DFT results

| compound | space group | system | functional | remark | result |
|---|---|---|---|---|---|
| beta-gallium(III) oxide | C2/m | gallium–oxygen divacancy, charge 0, spin 1/2, on the Ga site with 4 O at a mean 1.84 Å and the O site with 3 Ga at a mean 1.91 Å, about Cs symmetry, nucleus: Ga with 6 O at 1.96 to 2.03 Å, part of the defect, 3.67 Å from the atom with the most spin | DD-PBE0 on HSE06 geometries | - | ⁶⁹Ga quadrupole coupling constant 18.8 MHz; N↑ − N↓ in the atom's Voronoi cell 0.000 electrons |
| AlMe2Cl adsorbed on Si(111), with one OH on each top Si atom | - | not dissociated, surface concentration 0.87E14 cm-2 | r2SCAN+rVV10 | not checked against measurements; an idealized termination; counts from the monomer, though the vapour can be largely dimers | adsorption energy (negative if bound) -1.57 eV |
| Cu₂O(100) with 5.6 bridging OH/nm² (model of native copper oxide) | - | bis(ethylcyclopentadienyl)ruthenium adsorbed on a full inhibitor layer of acetic acid (bound by AcOH + OH* → C2H3O2* + H2O; 5.6 per nm²), surface cell area 1.43 nm² | optB88-vdW//r2SCAN+rVV10 | not checked against measurements | ΔE_ads for the molecularly adsorbed state (negative = stable) -0.81 eV |
| α-cristobalite SiO₂ (101) with silanol number α_OH = 4.9 nm⁻² (single silanols) | - | intact adsorbed ZrBr4, adsorbed at an areal density of 0.61/nm² | r2SCAN on r2SCAN+rVV10 geometries | - | change in the vacuum energy level from the adsorbate-free to the adsorbate-covered surface 0.32 eV |